Crystal	Case	Method	Remark	Quadrupole coupling C_Q of ¹⁷O [MHz]	Field-gradient asymmetry η
amorphous InGaZnO4 of low density (4.75 g/cm³)	O atom (bonded to 2 In and 1 Ga; 3.33 Å from the defect) at interstitial H (charge -1; as a hydroxyl; nearest metals Ga at 2.6 Å, In at 2.9 Å, In at 3.0 Å, Ga at 3.8 Å and Zn at 3.8 Å)	r2SCAN meta-GGA	such values missed their lab check; a learned potential made the glass; metals trap two of the electrons, and in HSE06 such forms are almost never as stable as charge +1	3.93	0.57